crystal; symmetry; case; theory; ionisation energy by DD-RSH-CAM [eV]; electron affinity by DD-RSH-CAM [eV]
thallium(III) oxychloride (001) surface; Pmmn; against: water; DD-RSH-CAM, with the vacuum from r2SCAN; 9.23; 6.26